Simulation summary

Task: estimate the HSE06 hybrid DFT result for a Mg atom occupying an In lattice site next to a Sn atom occupying an In lattice site (Mg_In–Sn_In) in bixbyite indium(III) oxide (charge +1, spin 1/2, on the In site with 6 O at a mean 2.18 Å and the In site with 6 O at a mean 2.19 Å, about C1 symmetry, nucleus: In with 6 O at 2.11 to 2.29 Å, 2.29 Å from the atom with the most spin).
Answer: NQCC of ¹¹⁵In 184 MHz, quadrupole asymmetry parameter 0.53, local spin population from Voronoi analysis -0.005 electrons, net s-electron spin within the atom's projector augmented-wave sphere -0.003 electrons, p contribution to the site's PAW-sphere spin magnetisation -0.005 electrons and d-orbital spin population in the atom's PAW sphere -0.001 electrons